{"formula": "clean TiN(100) surface", "case": "reaction Mo(MeCp)(CO)2(NO) → O* + C8H7MoNO2* (Mo(MeCp)(CO)2(NO) = dicarbonyl(methylcyclopentadienyl)(nitrosyl)molybdenum) at a full inhibitor layer of acetylacetone (enol) (bound by Hacac → C5H7O2* + ½ H2; 3.4 per nm²), less one molecule per cell,, in-plane cell area 1.78 nm²", "xc": "r2SCAN+rVV10", "Bader charge of the reacting Ti atom at the transition state [e]": 2.01, "Bader charge of the reacting N atom at the transition state [e]": -0.88, "Bader charge of the reacting O atom at the transition state [e]": -0.87}
{"formula": "amorphous InGaZnO4", "case": "Zn atom (neighbours O at 1.92, 1.93 and 2.01 Å; H at 1.66 Å; nearest metal Zn at 2.93 Å; 1.66 Å from the defect) at interstitial H (charge -1; as H on metal; nearest metals Zn at 1.7 Å, Zn at 1.7 Å, Ga at 2.8 Å, Zn at 3.4 Å and Ga at 3.5 Å)", "xc": "LAK ΔSCF on r2SCAN geometries", "remark": "not checked against measurements; a learned potential made the glass; usually not the lowest form at this charge; includes a lasting rearrangement of the glass; without the cell's charged background, about 0.2 eV higher per unit of positive charge", "core-level Zn 2p binding-energy shift (relative to its element's mean in the defect-free film) [eV]": -0.31}
{"formula": "C11b MoSi₂ (114)[11̄0] symmetric tilt grain boundary containing interstitial B", "case": "solute concentration at the boundary of 1 atom/0.81 nm²", "xc": "RPBE", "remark": "not checked against measurements; the fracture surfaces are metastable", "Rice-Wang change in the work of separation per solute atom (negative if embrittling) (solute at its most stable site on either fracture surface) [eV]": -0.70}
{"formula": "clean (111) facet of Cu", "case": "reaction [C6H4S]H* + RuO4 → [C6H4S]ORuO2(OH)* at a full inhibitor layer of benzenethiol (bound by PhSH → C6H5S* + ½ H2; 5.4 per nm²), cell footprint 1.48 nm², gas pressure set to 10 Pa", "xc": "transition-state theory on optB88-vdW//r2SCAN+rVV10", "remark": "not checked against measurements; the adsorbed precursor is ionized, so this holds only at about one per cell; with estimated vibrations", "Arrhenius activation energy of the reaction from the adsorbed state (250 °C) [eV]": 0.89, "log10 of the rate constant of the reaction from the adsorbed state in s⁻¹ (250 °C)": 3.0}